Calculated properties

formula	space group	system	functional	remark	result
reaction of HF with Ge(SiH₃)₂F–SiH₃ (model compound for SiGe) that cleaves the Ge–Si linkage in aqueous solution	-	3 further explicit waters, etchant at 1 mol/L, associative path	ωB97M-V/C-PCM//B3LYP-D4	this method missed its lab check; the change with temperature is unreliable; ωB97M-V's barriers for Ge and SiGe are far above those from measured etch rates	common logarithm of the transition-state theory (TST) rate per bond per second in 1 molar etchant at 80 °C -13.0
Si-terminated CoSi₂(111) slab with H substituted at one Si site 1.5 Å below the surface	-	H sits at the side of the vacancy, whose formation is included	r²SCAN+rVV10 on rescaled rev-vdW-DF2 geometries	the same calculation in rev-vdW-DF2 missed its lab check on pure metals; the thin clean slab is slightly more stable with its upper planes slid; metastable, as the impurity lies lower away from the site	substitution energy (H taken from gaseous ½ H2, Si returned to solid Si) 2.41 eV; energy change on moving the impurity to this site from an equivalent site 6.1 Å below the surface 0.08 eV
GaAs	#216	in hydrostatic tension	PBEsol	not checked against measurements	ideal strength under isotropic triaxial tension (first maximum of the Cauchy stress) 10.6 GPa; mean linear strain ε_eng at σ_peak 14 %
clean α-Al₂O₃(0001) surface	-	band of the rock of CH3 bonded to Si (mixed with the antisymmetric Si-C stretch of CH3 bonded to Si; the 3rd highest in wavenumber of 3 such; 2 modes per cell) at the reacting site after the step SiMe3(NMe2) → SiMe3* + NMe2*, 1.4 nm² cell	r²SCAN+rVV10	such values missed their lab check in r2SCAN+rVV10; the product may have lower forms	mean harmonic wavenumber weighted by IR intensity 721 cm-1; ν̃_harm with H replaced by ²H 554 cm-1
H solutes at the symmetric Σ7 (213̄0)[0001] tilt boundary in hcp Ru	-	interstitial, 3.28 solute atoms per nm²	r2SCAN	-	minimum H–Ru separation 1.89 Å; q_Bader(H solute) -0.22 e; GB expansion along the plane normal, referenced to the clean GB 0.06 Å
In-Ga-Zn oxide (amorphous, 1:3:6 metal atomic ratio)	-	Zn atom (with a share of the trapped electrons; neighbours O at 1.95, 2.00 and 2.02 Å; nearest metal Zn at 2.62 Å; 1.8 Å from the defect) at an O vacancy (charge 0; the missing O was bonded to 4 Zn; nearest metals Zn at 1.6 Å, Zn at 1.7 Å, Zn at 1.8 Å, Zn at 1.9 Å and Zn at 2.7 Å)	HSE06 on r²SCAN geometries	such values missed their lab check; a learned potential made the glass	electric quadrupole interaction constant C_Q(⁶⁷Zn) 14.9 MHz; EFG asymmetry parameter η 0.65
SiH₃CH₃(ads) → SiH₂CH₃(ads) + H(ads) on the Cu(111) surface	-	-	rev-vdW-DF2	-	breaking Si-H bond distance at the TS 1.95 Å; imaginary frequency of the transition state (magnitude, rigid slab) 471 cm-1; q_ads(TS), net Bader charge -0.04 e; E_ZPE(TS) − E_ZPE(IS) -0.06 eV
oxygen atom at a regular site near the amorphous SiO₂/amorphous InGaZnO₄ interface, structural model 2	-	2.3 Å into the amorphous InGaZnO4 from interface 1, total charge +1, reaction: O-H → H on another O, sought towards the channel's middle	HISS	one path at one site in one model; not checked against measurements	forward barrier height 1.44 eV; back-reaction barrier, Eb,rev 0.73 eV; EFS − EIS 0.72 eV
Ni2Al3	P-3m1	Ru on Al's site, the 1a Al site	RPBE	it's magnetic in only some functionals	m_loc(Ru defect), sign relative to the total moment of the cell 0.95 Bohr magnetons
M-phase (P21/c) Hf₀.₅Zr₀.₅O₂ (1̄01) film with 8 layers of metal ions and vacuum on both sides	-	Hf and Zr in alternate planes, with 5 H2O taken up on each face per 35 Å² cell	LDA on r²SCAN+rVV10 geometries	not checked against measurements	E_form from bulk monoclinic P21/c and free molecular H₂O at 0 K -424.2 meV per cation
the gas-phase dissociation NiO⁺ → Ni⁺ + O	-	-	ωB97M-V//ωB97X-D3(BJ)	not checked against measurements; unsure, as CCSD(T) disagrees; the double hybrid and the other functionals disagree	dissociation energy at 0 K 2.07 eV
the gas-phase dissociation RuH2(PF3)2⁺ (rearranged) → RuH2(PF3) + PF3⁺	-	-	ωB97M-V//ωB97X-D3(BJ)	not checked against measurements	dissociation energy at 0 K 4.84 eV